Within r2SCAN meta-GGA, KAlF4 in P21/m is found to have a net spin moment of 0.00 μ_B/atom. Within r2SCAN meta-GGA, Rb2IrN2 in P-3m1 is found to have a net spin moment of 0.00 μ_B/atom. Ba4Fe2S4I5 in I4/m was studied in r2SCAN meta-GGA, where its net spin moment equals 0.00 μ_B/atom. SrCaTl in Pnma, orthorhombic was studied in DFT (PBEsol), where its net spin moment equals 0.00 μ_B/atom.